AuBe$_{2}$Ti$_{2}$ [P4/mbm]; r2SCAN; total magnetic moment per atom 0.0 Bohr magnetons per atom
Mn$_{3}$Pd$_{5}$ [Cmmm]; PBEsol; total magnetic moment per atom 0.5 Bohr magnetons per atom
Pt5SiSb [P4/mmm]; r2SCAN; total magnetic moment per atom 0.0 Bohr magnetons per atom
orthorhombic Bi$_{2}$CaO$_{9}$Ta$_{2}$; an optimally tuned hybrid (PBE-based, with a spin-orbit correction); calculated optimally tuned hybrid-functional separation between the lowest direct gap and the fundamental gap 0.05 eV